tantalum tungsten molybdenum nitride (TaWMoN3) in No. 156, neutral nitrogen vacancy defect (next to 3 Ta and 3 W), supercell size: 24 atoms by DFT (PBE) => average nearest-neighbor outward relaxation at the defect site -0.013 Å, max. displacement of host atoms 0.062 Å
WMoN2 in P3m1, neutral Mo vacancy (site 1 of 2), 32-atom cell by DFT (PBEsol) => average nearest-neighbor outward relaxation at the defect site 0.020 Å, max. displacement of host atoms 0.173 Å
niobium titanium oxide (NbTi3O8) in No. 25, neutral oxygen vacancy defect (site 6 of 6), supercell size: 24 atoms by DFT (r2SCAN) => average nearest-neighbor outward relaxation at the defect site 0.013 Å, max. displacement of host atoms 0.154 Å
Sn4S5TeSe2 in No. 8, neutral sulfur vacancy defect (site 4 of 4), supercell size: 24 atoms by DFT (r2SCAN) => average nearest-neighbor outward relaxation at the defect site 0.072 Å, max. displacement of host atoms 0.641 Å
ordered W0.8Mo0.2N in No. 187, neutral nitrogen vacancy defect (site 2 of 3), supercell size: 40 atoms by DFT (PBE) => average nearest-neighbor outward relaxation at the defect site -0.052 Å, max. displacement of host atoms 0.115 Å
Si4Ge3Sn in Pmm2, neutral Ge vacancy (next to 2 Ge and 2 Sn), 32-atom cell by DFT (LDA) => average nearest-neighbor outward relaxation at the defect site -0.469 Å, max. displacement of host atoms 0.586 Å
beta-bismuth monoiodide, neutral iodine vacancy defect (site 2 of 2), supercell size: 24 atoms by PBE+D3(BJ) => average nearest-neighbor outward relaxation at the defect site -0.326 Å, max. displacement of host atoms 0.394 Å
WMoS2Te2 in No. 187, neutral tungsten vacancy defect, supercell size: 24 atoms by rev-vdW-DF2 => average nearest-neighbor outward relaxation at the defect site 0.070 Å, max. displacement of host atoms 0.109 Å
SnGe4STe4 in No. 8, neutral tellurium vacancy defect (site 1 of 4), supercell size: 30 atoms by DFT (PBE) => average nearest-neighbor outward relaxation at the defect site 0.133 Å, max. displacement of host atoms 1.643 Å
PbSi5C6 in No. 156, neutral lead-on-silicon antisite defect (site 5 of 5), supercell size: 36 atoms by DFT (PBE) => average nearest-neighbor outward relaxation at the defect site 0.278 Å, max. displacement of host atoms 0.361 Å
WMoSi2C4 in P3m1, neutral Si vacancy (site 2 of 2), 32-atom cell by DFT (PBEsol) => average nearest-neighbor outward relaxation at the defect site 0.230 Å, max. displacement of host atoms 0.265 Å
Al7P6As in No. 8, neutral phosphorus vacancy defect (site 4 of 6), supercell size: 42 atoms by DFT (PBEsol) => average nearest-neighbor outward relaxation at the defect site -0.232 Å, max. displacement of host atoms 0.401 Å